## strontium aluminum niobate (Fm-3m)
N12-SX results
calculated minimum direct band gap: 4.786 eV

## AuO<sub>3</sub>V (Cm)
LDA+U results
conduction-band effective mass: 1.16 m_e